Simulation summary

At the BEEF-vdW level, La2SnPbO2 [P4mm] shows an energy of mixing from LaSnO and LaPbO in the P4/nmm structure of 2.589 meV/atom.